compound; symmetry; functional; remark; energy of formation [eV/atom]
BaAgCuSe2; Cmme; DFT (r2SCAN); -; -1.00
Ta2Nb2CrN5; I4mm; r2SCAN+rVV10; "not the ground state; doubtful: it includes the strain energy of another functional's geometry"; -1.12
In4AlAsSb4; Imm2; DFT (PBEsol); -; -0.09
CuAg3Hg2Sn2S4Se4; P1; GAM; -; -0.17